Calculated properties

Cu6Pd6Ca (C2/m), neutral copper vacancy (VCu) (site 2 of 2), 26-atom supercell, elemental reference states by r²SCAN → formation energy 1.26 eV
ZnV2N (R-3m), neutral nitrogen vacancy (Vac_N), 28-atom supercell, elemental reference states by HSE (remark: doubtful: it includes the strain energy of another functional's geometry) → formation energy 2.59 eV